Crystal & Case & Functional & Remark & Result \\
\hline
bare C54-TiSi2(001) & reaction Si(nPr)(OMe)3 → Si(nPr)(OMe)2* + OMe* (Si(nPr)(OMe)3 = trimethoxy(propyl)silane), 1.57 nm² cell, gas at 10 Pa & transition-state theory on optB88-vdW//r2SCAN+rVV10 & r2SCAN+rVV10 missed its lab check on sticking probabilities; a lower, reacted state exists; other bonds change too; the slab has a lower form & base-10 logarithm of the reverse rate coefficient in s⁻¹ at 250 °C 9.8 \\
pristine Ru(0001) & reaction RuO4 → RuO3* + O* at a full inhibitor layer of trimethoxy(propyl)silane (bound by Si(nPr)(OMe)3 → SiC6H15O3* + ½ H2; 1.9 per nm²), lateral cell area 1.57 nm², under 10 Pa of gas & transition-state theory on r2SCAN+rVV10 & not checked against measurements; a structure isn't fully relaxed; from a constrained structure, not a true saddle; with estimated vibrations & base-10 logarithm of the reverse rate coefficient in s⁻¹ at 250 °C 12.2; log10 γ (γ = reaction probability per collision) at 250 °C 0.0 \\